r²SCAN+rVV10//rev-vdW-DF2 predicts that the surface reaction AlH(hfac)(ads) → AlH(ads) + hfac(ads) on Cu(111) (hfac: hexafluoroacetylacetonate) (remark: this method puts whole depositions too far uphill) has a ΔE<sub>rxn</sub> (species adsorbed separately) of 1.71 eV.
r²SCAN+rVV10//rev-vdW-DF2 predicts that the reaction HCOOH* → CHOH* + O* on Ru(0001) precovered with 1.3 dmpd per nm² (1.59 nm² cell, dmpd: 2,4-dimethylpentadienyl) (remark: not checked against measurements; an adsorbed state may be short-lived) has a ΔE<sub>rxn</sub> (species adsorbed separately) of -0.65 eV.
rev-vdW-DF2 gives the reaction SiCl<sub>4</sub>* → SiCl<sub>3</sub>* + Cl* on Si-terminated PtSi(011) (axes b < a < c) precovered with 10.1 Pt per nm² (in-plane cell area 1.58 nm²) (remark: not checked against measurements; the surface itself rearranges; an adsorbed state may be short-lived) a ΔE<sub>rxn</sub> (species adsorbed separately) of -1.82 eV.
r²SCAN+rVV10 predicts that the ligand transfer F* + Sn(acac)2 → acac* + SnF(acac), which hands acac to a top Al atom (originally bonded to 6 F) on 6-fold site of α-AlF<sub>3</sub>(01-12) (surface area of 1.92 nm² per cell) (remark: not checked against measurements; the product has a lower form) has an energy change of reaction, separated reactants to products after desorption of -1.02 eV and a desorption energy of the gaseous reaction product of 2.77 eV.
optB88-vdW//rev-vdW-DF2 gives the reaction Ni(Me-amd)2* → Ni(Me-amd)* + Me-amd* on Al-terminated Ni2Al3(10-11) (Me-amd: N,N'-dimethylacetamidinate) (remark: this method puts whole depositions too far uphill) a ΔE<sub>rxn</sub> (species adsorbed separately) of -1.19 eV.
optB88-vdW//rev-vdW-DF2 gives the reaction RhO(hfac)* → Rh(hfac)* + O* on Rh(100) (hfac: hexafluoroacetylacetonate) (remark: this method puts whole depositions too far uphill; a bond is so stretched that an adsorbate may be little more than its pieces) a ΔE<sub>rxn</sub> (species adsorbed separately) of 0.15 eV.
RPBE//rev-vdW-DF2 predicts that decomposition of adsorbed OCHCC(O)O to adsorbed CC(O)O and adsorbed HCO on the Ir(100) surface (remark: not checked against measurements) has a ΔE<sub>rxn</sub> (species adsorbed separately) of -0.03 eV.
rev-vdW-DF2//r²SCAN+rVV10 gives the reaction Ge-H* + AlCl3 → Ge-AlCl2* + HCl (ligand exchange on a hydrogen-ended surface) on Ge(100)-(2×1), with one H on each dimer atom (1.28 nm² cell) (remark: not checked against measurements; other bonds change too) an energy change on going from the separated reactants to the separated products of 0.65 eV, a pre-desorption reaction energy, from separated reactants to adsorbed products of 0.11 eV and an energy cost of desorbing the gaseous product from the surface of 0.54 eV.
ωB97M-V//r²SCAN+rVV10 gives the reaction NH3(g) + C2H5* → NH2* + C2H6(g) (exchange with a surface group; the molecule's H atom bonds to the surface group's C atom, and the rest of the molecule stays on the surface) at a surface Ga atom on otherwise hydrogen-covered GaN(0001) surface (75% H coverage of the top-layer atoms, H bonded to a neighbouring Ga, lateral cell area 1.05 nm²) (remark: not checked against measurements) a pre-desorption reaction energy, from separated reactants to adsorbed products of -0.68 eV and an energy cost of desorbing the gaseous product from the surface of 0.11 eV.
HSE06-D3(BJ)//r²SCAN+rVV10 predicts that the reaction O-Zr(NEtMe)3* + H → O-Zr(NEtMe)2(NMeCHMe)* + H2 (hydrogen abstraction by a radical; following O-H* + Zr(NEtMe)4 → O-Zr(NEtMe)3* + HNEtMe; the grafted Zr is bonded to one O and one OH of the surface) on α-cristobalite SiO<sub>2</sub>(101) at a hydroxyl coverage of 4.9 nm⁻² (one OH per silanol Si) (in-plane supercell area of 1.63 nm²) (remark: not checked against measurements) has a final-state energy with the by-product desorbed, referenced to the isolated reactants of -0.63 eV, a pre-desorption reaction energy E<sub>rxn</sub> (vs. separated reactants) of -0.68 eV and a ΔE for desorption of the volatile product of 0.05 eV.
RPBE//rev-vdW-DF2 predicts that hydrogen transfer from adsorbed SiH<sub>2</sub>F<sub>2</sub> to the Si-terminated HfSi(210) surface (b < c < a setting) to form adsorbed SiHF<sub>2</sub> (remark: not checked against measurements) has a ΔE<sub>rxn</sub> (species adsorbed separately) of 0.38 eV.
r²SCAN+rVV10//rev-vdW-DF2 gives the bond-breaking step that turns adsorbed CH<sub>3</sub>N into adsorbed CH<sub>3</sub> plus nitrogen adatom on Al/Ru-terminated RuAl(110) (remark: not checked against measurements; the slab's lower magnetic state isn't used) a ΔE<sub>rxn</sub> (species adsorbed separately) of -0.08 eV.